Calculated properties

Crystal; Case; Theory; Remark; Result
am-InGaZnO4; "Ga atom (neighbours O at 1.85, 1.85 and 1.87 Å; H at 1.61 Å; nearest metal Zn at 2.93 Å; 1.61 Å from the defect) at an O vacancy holding one H (charge -1; as H on metal; the missing O was bonded to 1 Ga and 2 Zn; nearest metals Ga at 1.7 Å, Zn at 1.9 Å, Zn at 2.1 Å, Ga at 3.2 Å and Ga at 3.6 Å)"; r2SCAN meta-GGA; "not checked against measurements; a learned potential made the glass; it may ionize in a larger cell; metals trap two of the electrons, and in HSE06 such forms are almost never as stable as charge +1; without the cell's charged background, about 0.2 eV higher per unit of positive charge; with the core hole its sign may differ"; "initial-state Ga 1s binding-energy shift (relative to its element's mean in the defect-free film) 0.20 eV; initial-state Ga 1s binding-energy shift (relative to the same atom without the defect) 0.53 eV"
TiN(111), with a full layer of O in the places of the next N, and H on one O in three, carrying the product of O-H* + RuO4 → O* and (RuO4·H)*; reaction RuO3(OH)* + H2 → RuHO2(OH)2*, 0.93 nm² cell; r²SCAN+rVV10; "not checked against measurements; the reference surface relaxed to a lower form"; "transition-state energy (relative to the separated reactants) 0.00 eV; reaction energy (from the separated reactants to the adsorbed products) -1.34 eV"
gaseous IrCl3; name: iridium trichloride; ωB97X-D3(BJ); -; "harmonic wavenumber (mode 1 of 6 in ascending order) 97 cm-1; harmonic wavenumber (mode 2 of 6 in ascending order) 102 cm-1; harmonic wavenumber (mode 3 of 6 in ascending order) 115 cm-1; harmonic wavenumber (mode 4 of 6 in ascending order) 412 cm-1; harmonic wavenumber (mode 5 of 6 in ascending order) 423 cm-1; harmonic wavenumber (mode 6 of 6 in ascending order) 431 cm-1"
In-Ga-O in the amorphous phase (In:Ga at. ratio 1:1); "O atom (of a hydroxyl; neighbours Ga at 1.96 Å (which has 5 O), In at 2.09 Å (6 O); H at 1.008 Å; 1.01 Å from the defect) at interstitial H (charge +1; as a hydroxyl; nearest metals Ga at 2.5 Å, Ga at 2.7 Å, In at 2.7 Å, In at 2.7 Å and Ga at 2.8 Å), 1 eV smearing, energy calibration from the experimental ZnO peak position"; r²SCAN with a full core hole; "such values missed their lab check; a learned potential made the glass"; "onset of the O K-edge absorption (where the cross-section reaches 0.25 Mb) 533.18 eV; centroid of the O K-edge absorption (over 528 to 548 eV) 539.74 eV; peak energy of the O K-edge absorption (1st of 2 peaks) 534.7 eV; peak energy of the O K-edge absorption (2nd of 2 peaks) 539.5 eV"